Calculated properties

formula; space group; system; method; surface energy [J/m2]
Ca8Rh; Fm-3m, #225; (111)-oriented surface, 19.1 Å film; r²SCAN+SOC; 0.4